{"formula": "interstitial F at the coincidence interface of Pnma NiSi(010) with Ta-terminated WC-type TaN(0001)", "case": "one solute atom per 1.42 nm², with TaN strained 3.5% and -3% to fit a 5:19 surface-cell match at 7.4° rotation", "xc": "DFT (r2SCAN)", "remark": "not checked against measurements; an idealized interface, with no sites tried inside the TaN; the host has moments that may be an artifact; the conductor would break within itself first", "EFS^seg, bulk NiSi interstitial site to TaN fracture surface (negative if bound) [eV]": -5.71}